HSE06 run on Ti4Mg3CaO12 (space group Pm) (remark: doubtful: the cell and its end members may not have kept one structure) finished: energy of mixing from CaTiO3 and MgTiO3 in the Pnma structure = 18.65 meV/atom